Calculated properties

formula  symmetry  method  calculated energy band gap [eV]
PbRaS2  P21/c, No. 14  HSE06  2.45